When SrPbRu2O6 (I-42m) (-0.5% biaxial strain in the (001) plane) is calculated with MACE-MPA-0 (machine-learned potential), the ΔE vs. the undeformed cell is 0.276 meV per atom and the average in-plane stress (tensile positive) is -0.695 GPa.
When orthorhombic Pd3Nb2Se8 (Pbam) (+2% biaxial strain in the (001) plane) is calculated with GGA-PBEsol, the ΔE vs. the undeformed cell is 1.928 meV per atom and the average in-plane stress (tensile positive) is 0.756 GPa.
When W7Mo (P-4m2) (-0.8% uniaxial strain along [001]) is calculated with EAM (force field), the ΔE vs. the undeformed cell is 1.475 meV per atom and the uniaxial normal stress (compression negative) is -3.560 GPa.
We ran MEAM (force field) on bcc Fe (Im-3m) (+4.5% biaxial strain in the (111) plane) and found that its ΔE vs. the undeformed cell is 49.50 meV per atom and its average in-plane stress (tensile positive) is 13.73 GPa.
We ran EAM (force field) on monoclinic PdAu4 (C2/m) (+3% biaxial strain in the (010) plane) and found that its ΔE vs. the undeformed cell is 16.41 meV per atom and its average in-plane stress (tensile positive) is 5.215 GPa.
When monoclinic Sc2GeSiO7 (Cm) (+1.6% biaxial strain in the (001) plane) is calculated with rigid-ion Morse (force field), the ΔE vs. the undeformed cell is 3.819 meV per atom and the average in-plane stress (tensile positive) is 3.090 GPa.
When hexagonal diamond (C) (+1.6% biaxial strain in the (0001) plane) is calculated with r²SCAN, the ΔE vs. the undeformed cell is 11.33 meV per atom and the average in-plane stress (tensile positive) is 19.92 GPa.
We ran r²SCAN on InGaO3 (R3c) (+0.8% biaxial strain in the (11-20) plane) and found that its ΔE vs. the undeformed cell is 1.165 meV per atom and its average in-plane stress (tensile positive) is 2.315 GPa.
When cubic Ba2RuTaO6 (Fm-3m) (+2% uniaxial strain along [001]) is calculated with PET-OMat-S (machine-learned potential), the ΔE vs. the undeformed cell is 3.281 meV per atom and the uniaxial normal stress (compression negative) is 3.762 GPa.
We ran SevenNet-0 (machine-learned potential) on orthorhombic CrCl2 (Pnn2) (-1.6% biaxial strain in the (001) plane) and found that its ΔE vs. the undeformed cell is 1.493 meV per atom and its average in-plane stress (tensile positive) is -0.578 GPa.
We ran r²SCAN on orthorhombic HfTaNbZrO8 (Cmm2) (+2% uniaxial strain along [100]) and found that its ΔE vs. the undeformed cell is 5.500 meV per atom and its uniaxial normal stress (compression negative) is 7.412 GPa.
When orthorhombic FeSb (Cmcm) (+1% biaxial strain in the (001) plane) is calculated with PET-OMat-S (machine-learned potential), the ΔE vs. the undeformed cell is 1.579 meV per atom and the average in-plane stress (tensile positive) is 1.400 GPa.
When orthorhombic BaTiO3 (Amm2) (+2% biaxial strain in the (001) plane) is calculated with LDA, the ΔE vs. the undeformed cell is 11.05 meV per atom and the average in-plane stress (tensile positive) is 7.046 GPa.
When tetragonal Mn3PtNi8 (P4/mmm) (+3.6% biaxial strain in the (001) plane, other dimensions held) is calculated with PET-OMat-S (machine-learned potential), the ΔE vs. the undeformed cell is 32.11 meV per atom and the average in-plane stress (tensile positive) is 11.25 GPa.
We ran GFN1-xTB (tight binding) on In4SbAs3 (P3m1) (-0.8% biaxial strain in the (0001) plane) and found that its ΔE vs. the undeformed cell is 0.906 meV per atom and its average in-plane stress (tensile positive) is -0.623 GPa.
When monoclinic PtCu3 (C2/m) (+2.25% shear strain between [100] and [010]) is calculated with PET-MAD-S 1.6 (machine-learned potential), the ΔE vs. the undeformed cell is 1.105 meV per atom and the shear stress is 1.321 GPa.
When orthorhombic V2WMoS8 (Pmm2) (+3% biaxial strain in the (010) plane) is calculated with optB88-vdW, the ΔE vs. the undeformed cell is 24.02 meV per atom and the average in-plane stress (tensile positive) is 6.839 GPa.
We ran r²SCAN on orthorhombic ordered Mg0.25Zn0.75Te (Amm2) (+1.5% biaxial strain in the (001) plane, other dimensions held) and found that its ΔE vs. the undeformed cell is 3.927 meV per atom and its average in-plane stress (tensile positive) is 1.419 GPa.
We ran SevenNet-0 (machine-learned potential) on monoclinic Y6ScAlN8 (C2/m) (-2% uniaxial strain along [001]) and found that its ΔE vs. the undeformed cell is 3.428 meV per atom and its uniaxial normal stress (compression negative) is -4.071 GPa.
When monoclinic InGa3Al2P6 (Cm) (+1.6% biaxial strain in the (100) plane) is calculated with GFN1-xTB (tight binding), the ΔE vs. the undeformed cell is 5.059 meV per atom and the average in-plane stress (tensile positive) is 2.204 GPa.
We ran EAM (force field) on rhombohedral W3Mo4 (R3m) (-0.75% uniaxial strain along [0001]) and found that its ΔE vs. the undeformed cell is 0.976 meV per atom and its uniaxial normal stress (compression negative) is -2.656 GPa.
We ran PET-OMat-S (machine-learned potential) on orthorhombic Fe2PtPdNi4 (Amm2) (-0.5% uniaxial strain along [001]) and found that its ΔE vs. the undeformed cell is 0.128 meV per atom and its uniaxial normal stress (compression negative) is -0.679 GPa.
We ran PET-MAD-S 1.6 (machine-learned potential) on orthorhombic ordered Ge0.25Si0.75O2 (Cmmm) (+3% biaxial strain in the (001) plane) and found that its ΔE vs. the undeformed cell is 19.14 meV per atom and its average in-plane stress (tensile positive) is 11.56 GPa.
When FePtNi6 (P4/mmm) (-4.5% biaxial strain in the (001) plane, other dimensions held) is calculated with EAM (force field), the ΔE vs. the undeformed cell is 64.52 meV per atom and the average in-plane stress (tensile positive) is -22.74 GPa.
We ran optB88-vdW on bulk Janus 3R-MoSSe (-3% biaxial strain in the (0001) plane, other dimensions held) and found that its ΔE vs. the undeformed cell is 28.28 meV per atom and its average in-plane stress (tensile positive) is -8.090 GPa.
We ran PET-OMAD-S (machine-learned potential) on rhombohedral K4ZnBiAs (R3m) (-0.5% biaxial strain in the (10-10) plane) and found that its ΔE vs. the undeformed cell is 0.177 meV per atom and its average in-plane stress (tensile positive) is -0.147 GPa.
We ran GGA-PBEsol on a 2D slab of MoS2 (+0.8% biaxial strain in its plane) and found that its ΔE vs. the undeformed cell is 1.683 meV per atom and its average in-plane stress σ_2D (+ tensile, − compressive) is 1.346 N/m.
When wurtzite MgO (P63mc) (+1.6% uniaxial strain along [0001]) is calculated with GGA-PBEsol, the ΔE vs. the undeformed cell is 0.488 meV per atom and the uniaxial normal stress (compression negative) is 0.944 GPa.
When monoclinic Ga2AlSb3 (Pm) (+2% uniaxial strain along [001], other dimensions held) is calculated with PET-OMat-S (machine-learned potential), the ΔE vs. the undeformed cell is 3.479 meV per atom and the uniaxial normal stress (compression negative) is 1.795 GPa.
We ran PET-OMat-S+D3(BJ) (machine-learned potential) on Al4TeSe2S (P3) (-1% biaxial strain in the (0001) plane) and found that its ΔE vs. the undeformed cell is 1.725 meV per atom and its average in-plane stress (tensile positive) is -1.108 GPa.
We ran optB88-vdW on a 2D slab of PtTe2 (+2% biaxial strain in its plane) and found that its ΔE vs. the undeformed cell is 9.463 meV per atom and its average in-plane stress σ_2D (+ tensile, − compressive) is 1.561 N/m.
We ran PET-OMat-S (machine-learned potential) on orthorhombic CrGeTe2 (Pnnm) (+1.6% biaxial strain in the (001) plane, other dimensions held) and found that its ΔE vs. the undeformed cell is 4.124 meV per atom and its average in-plane stress (tensile positive) is 1.554 GPa.